Computed values

| Compound | Space group | Case | Method | Calculated band-gap energy [eV] |
|---|---|---|---|---|
| AlZnLi<sub>3</sub>S<sub>4</sub> | P2<sub>1</sub> | - | r²SCANh | 4.86 |
| ZnTaO$_3$F | Amm2, orthorhombic | - | r2SCAN meta-GGA | 3.58 |
| Li$_2$BaEuSb$_2$ | P-3m1, trigonal | - | r2SCAN meta-GGA | 0.00 |
| K3BeH5 | I4/mcm | start: r²SCAN | GW (G0W0 from r²SCAN) | 6.90 |